formula & space group & theory & result \\
\hline
CoNiSi₄ & #166 & GGA-PBE & mean atomic volume 13.0 Å^3/atom \\
InPbTe₂ & #123 & GGA-PBEsol & theoretical electronic band gap 0.00 eV \\